Computed values

## Sn2Ge7Si3 (P3m1)
SevenNet-l3i5 (machine-learned potential) results
enthalpy of formation: 0.06 eV/atom

## Al2 Mn1 Ni1 (P4/mmm, No. 123)
PBEsol results
cell length a: 4.053 Å
c-axis lattice parameter: 2.886 Å

## Mg2ZnO3 (Immm), (001) surface, 9.1 Å film
PBE results
electron affinity χ: 3.04 eV

## Bi1 Li2 Lu1 S4 (C2/m, No. 12)
PET-MAD-S 1.6 (machine-learned potential) results
modulus of rigidity (Hill average): 29.48 GPa
modulus of elasticity (Hill average): 73.21 GPa
isotropic Poisson ratio (VRH): 0.242
polycrystalline longitudinal sound velocity: 4.021 km/s
transverse elastic wave velocity in the polycrystal: 2.347 km/s
Debye temperature (elastic): 283.6 K

## N3 Nb2 Ta1 (P-6m2, No. 187)
optB88-vdW results
average DOS within approximately ±0.4 eV of the Fermi level: 0.107 states/eV per atom

## Na5Cd2As3 (I4/mmm), neutral Cd vacancy, 30-atom cell, from the pure elements
LAK results
remark: doubtful: it includes the strain energy of another functional's geometry
formation energy E_f: 1.97 eV

## Cu1 Ni3 Sn2 (001) (Immm, No. 71), film thickness 12.8 Å
PBE results
E_surf: 0.80 J/m²

## Ir2 Nb1 O8 W1 (Cmmm, No. 65), neutral V_{O} center (next to 2 Ir and 1 Nb), pure-element reservoirs, 24-atom supercell
r²SCAN results
remark: doubtful: it includes the strain energy of another functional's geometry
formation energy E_f: 3.67 eV